Calculated properties

Ge dangling bond back-bonded to three Ge atoms near the GeO₂/Ge(001) interface, 0.9 Å into the Ge from interface 1, total charge -1, reaction: Ge-H + H in a bond of the channel → bare Ge + H2
functional: HISS + transition-state theory with a kT/h prefactor
remark: one path at one site in one model; the bonds that change differ from those named; not checked against measurements
log10 kf (kf in s⁻¹, ZPE-corrected) at 125 °C: 5.7
log10 kf (kf in s⁻¹, ZPE-corrected) at 400 °C: 8.8
zero-point-corrected log10 of the reverse reaction rate in s⁻¹ at 125 °C: -8.5
zero-point-corrected log10 of the reverse reaction rate in s⁻¹ at 400 °C: 0.5

Si₂Ge-back-bonded Ge dangling bond near the interface of SiO₂ with strain-free Si₀.₅Ge₀.₅(001), 0.5 Å into the Si0.5Ge0.5 from interface 2, total charge 0, reaction: Ge• + H2 → Ge-H + H
functional: LC-ωPBE + transition-state theory with a kT/h prefactor
remark: one path at one site in one model; the released atom ends up bonded, not free; the reactants have a lower arrangement; the same calculation in HSE06 missed its lab check
log10 kf (kf in s⁻¹, ZPE-corrected) at 125 °C: 6.7
log10 kf (kf in s⁻¹, ZPE-corrected) at 400 °C: 9.5

•O=Hf2 center near the interface of a-HfO₂ with single-layer WS₂, 1.1 Å into the amorphous HfO2 from interface 2, total charge 0, reaction: O-H + H′2 → O-H′ + HH′
functional: HISS + transition-state theory with a kT/h prefactor
remark: one path at one site in one model; not checked against measurements
log10 kf (kf in s⁻¹, ZPE-corrected) at 125 °C: -24.3
log10 kf (kf in s⁻¹, ZPE-corrected) at 400 °C: -8.8
zero-point-corrected log10 of the reverse reaction rate in s⁻¹ at 125 °C: -24.4
zero-point-corrected log10 of the reverse reaction rate in s⁻¹ at 400 °C: -8.9

oxygen vacancy (V_O) close to the interface between amorphous Al₂O₃ and amorphous InGaZn₄O₇, 6.4 Å into the amorphous InGaZn4O7 from interface 1, total charge +2, reaction: H in the O vacancy + H on a nearby anion → the vacancy + H2
functional: HISS + transition-state theory with a kT/h prefactor
remark: one path at one site in one model; not checked against measurements
log10 kf (kf in s⁻¹, ZPE-corrected) at 125 °C: -2.5
log10 kf (kf in s⁻¹, ZPE-corrected) at 400 °C: 4.1

O vacancy near the amorphous-Al₂O₃/bixbyite-In₂O₃(001) interface, 5.2 Å into the amorphous Al2O3 from interface 1, total charge 0, reaction: the O vacancy + H2 → 2 H on its cations
functional: RPBE + transition-state theory with a kT/h prefactor
remark: one path at one site in one model; not checked against measurements
log10 kf (kf in s⁻¹, ZPE-corrected) at 125 °C: 0.7
log10 kf (kf in s⁻¹, ZPE-corrected) at 400 °C: 5.9
zero-point-corrected log10 of the reverse reaction rate in s⁻¹ at 125 °C: -14.0
zero-point-corrected log10 of the reverse reaction rate in s⁻¹ at 400 °C: -2.8

SiO₂ on Si₀.₇₅Ge₀.₂₅(001) coherently strained to Si, Si dangling bond (backed by two Si and one Ge, a model of the Pb1 centre) near the interface, 1.0 Å into the Si0.75Ge0.25 from interface 1, total charge 0, reaction: Si• + HF → Si-F + H
functional: RPBE + transition-state theory with a kT/h prefactor
remark: one path at one site in one model; a route with other bond changes is lower; an end point may not be fully relaxed; more than one step, with one saddle converged; the path dips below its start; not checked against measurements
log10 kf (kf in s⁻¹, ZPE-corrected) at 125 °C: -5.5
log10 kf (kf in s⁻¹, ZPE-corrected) at 400 °C: 2.2

Si(001)/SiO₂ system, Si dangling bond (backed by three Si, a centre of the Pb family) near the interface, 0.9 Å into the Si from interface 1, total charge +1, reaction: Si-H + H on an anion → bare Si + H2
functional: r2SCAN + transition-state theory with a kT/h prefactor
remark: one path at one site in one model; the H2 is bound to the site; may include a change elsewhere in the stack; the reactants have a lower arrangement; the same calculation in HSE06 missed its lab check
log10 kf (kf in s⁻¹, ZPE-corrected) at 125 °C: 4.8
log10 kf (kf in s⁻¹, ZPE-corrected) at 400 °C: 8.4

host-network oxygen near the interface of a-InGaZnO₄ covered by a-Al₂O₃, 1.2 Å into the amorphous Al2O3 from interface 1, total charge +1, reaction: O-H → H on another O, sought towards the channel's middle
functional: HISS + transition-state theory with a kT/h prefactor
remark: one path at one site in one model; not checked against measurements
log10 kf (kf in s⁻¹, ZPE-corrected) at 125 °C: 9.9
log10 kf (kf in s⁻¹, ZPE-corrected) at 400 °C: 11.4

a Ge dangling bond (backed by two Ge and one O) near the interface of Al2O3 on Ge(001), 0.9 Å into the Ge from interface 1, the upper (001) face of Ge against Al2O3, total charge +1, reaction: Ge-H + H on an anion → bare Ge + H2
functional: r2SCAN + transition-state theory with a kT/h prefactor
remark: one path at one site in one model; not checked against measurements
log10 kf (kf in s⁻¹, ZPE-corrected) at 125 °C: -6.2
log10 kf (kf in s⁻¹, ZPE-corrected) at 400 °C: 1.8

an N vacancy near the interface of Al2O3 on Al0.25Ga0.75N(0001), 1.5 Å into the Al0.25Ga0.75N from interface 1, the Ga face, (0001), of Al0.25Ga0.75N against Al2O3, total charge +2, reaction: H in the N vacancy → the vacancy + H on a nearby anion
functional: r2SCAN + transition-state theory with a kT/h prefactor
remark: one path at one site in one model; not checked against measurements
log10 kf (kf in s⁻¹, ZPE-corrected) at 125 °C: -10.1
log10 kf (kf in s⁻¹, ZPE-corrected) at 400 °C: -0.5

ordinary bond between two As atoms in the near-interface region of Al₂O₃ on (001)-oriented, As-terminated GaAs, 1.0 Å into the GaAs from interface 1, the upper As-terminated (001) face of GaAs against Al2O3, total charge 0, reaction: As-As + H2O → As-OH + H-As
functional: r2SCAN+rVV10 + transition-state theory with a kT/h prefactor
remark: one path at one site in one model; an end point may not be fully relaxed; more than one step, with one saddle converged; not checked against measurements
log10 kf (kf in s⁻¹, ZPE-corrected) at 125 °C: -6.5
log10 kf (kf in s⁻¹, ZPE-corrected) at 400 °C: 1.7
zero-point-corrected log10 of the reverse reaction rate in s⁻¹ at 125 °C: 8.3
zero-point-corrected log10 of the reverse reaction rate in s⁻¹ at 400 °C: 10.4

a regular Si-Ge bond near the interface of SiO2 on Ge(001), 0.2 Å into the amorphous SiO2 from interface 2, total charge 0, reaction: Si-Ge + H2 → Si-H + H-Ge
functional: r2SCAN + transition-state theory with a kT/h prefactor
remark: one path at one site in one model; the reactants have a lower arrangement; not checked against measurements
log10 kf (kf in s⁻¹, ZPE-corrected) at 125 °C: -13.2
log10 kf (kf in s⁻¹, ZPE-corrected) at 400 °C: -2.3

regular Si-O bond near the interface of orthorhombic Hf0.5Zr0.5O2(100) on amorphous SiO2, 0.6 Å into the amorphous SiO2 from interface 1, total charge 0, reaction: among the atoms of Si-O + HF, a step that breaks Hf-O, Hf-O, Si-O, Si-F and O-H and forms Hf-O, Hf-O, Si-F, Si-O and O-H
functional: HSE06 + transition-state theory with a kT/h prefactor
remark: one path at one site in one model; a more direct path may be much lower; may include a change elsewhere in the stack; more than one step, with one saddle converged; not checked against measurements
log10 kf (kf in s⁻¹, ZPE-corrected) at 125 °C: -13.8
log10 kf (kf in s⁻¹, ZPE-corrected) at 400 °C: -2.7
zero-point-corrected log10 of the reverse reaction rate in s⁻¹ at 125 °C: 10.6
zero-point-corrected log10 of the reverse reaction rate in s⁻¹ at 400 °C: 11.8

a Si dangling bond (backed by three C) near the interface of Al2O3 on 4H-SiC(0001), 0.8 Å into the 4H-SiC from interface 1, the Si face, (0001), of 4H-SiC against Al2O3, total charge 0, reaction: Si-H → bare Si + H in a nearby bond
functional: r2SCAN + transition-state theory with a kT/h prefactor
remark: one path at one site in one model; the bonds that change differ from those named; the same calculation in HSE06 missed its lab check
log10 kf (kf in s⁻¹, ZPE-corrected) at 125 °C: -41.1
log10 kf (kf in s⁻¹, ZPE-corrected) at 400 °C: -18.8
zero-point-corrected log10 of the reverse reaction rate in s⁻¹ at 125 °C: 8.1
zero-point-corrected log10 of the reverse reaction rate in s⁻¹ at 400 °C: 10.3

oxygen vacancy (V_O) close to the interface between amorphous SiO₂ and amorphous InGaZnO₄, 6.3 Å into the amorphous InGaZnO4 from interface 2, total charge +1, reaction: H in the O vacancy → the vacancy + H on a nearby anion
functional: HSE06 + transition-state theory with a kT/h prefactor
remark: one path at one site in one model; not checked against measurements
log10 kf (kf in s⁻¹, ZPE-corrected) at 125 °C: -4.2
log10 kf (kf in s⁻¹, ZPE-corrected) at 400 °C: 3.0
zero-point-corrected log10 of the reverse reaction rate in s⁻¹ at 125 °C: 4.1
zero-point-corrected log10 of the reverse reaction rate in s⁻¹ at 400 °C: 7.9

oxygen vacancy (V_O) close to the interface between amorphous HfO₂ and amorphous In₃GaZn₂O₈, 1.2 Å into the amorphous In3GaZn2O8 from interface 1, total charge +1, reaction: H in the O vacancy → the vacancy + H on a nearby anion
functional: r2SCAN + transition-state theory with a kT/h prefactor
remark: one path at one site in one model; not checked against measurements
log10 kf (kf in s⁻¹, ZPE-corrected) at 125 °C: 2.9
log10 kf (kf in s⁻¹, ZPE-corrected) at 400 °C: 7.2